Computed values

low-density non-crystalline InGaZnO4 (mass density 5.53 g/cm³), O atom (bonded to 4 In; 3.03 Å from the defect) at an O vacancy (charge 0; the missing O was bonded to 2 In and 1 Ga; nearest metals Ga at 1.8 Å, In at 1.8 Å, In at 2.7 Å, Ga at 2.9 Å and Zn at 3.3 Å)
functional: r2SCAN
remark: such values missed their lab check; a learned potential made the glass
¹⁷O NMR quadrupolar coupling parameter C_Q: -2.10 MHz
asymmetry parameter of the nuclear quadrupole interaction: 0.53